DFT results

ordered Sc0.75In0.25N(100) surface [I4/mmm], 11.3 Å thick film by AM05 → ionization potential 3.70 eV